crystal, symmetry, case, functional, result
1T-tin disulfide, -, "atomically thin sheet, 2 layers", r2SCAN+D3(BJ), cleaving energy 0.30 J/m²
Ba2SnTe3(11-20) surface, "P-3m1, No. 164", 9.5 Å film, HISS+SOC, conduction band minimum below the vacuum level 2.31 eV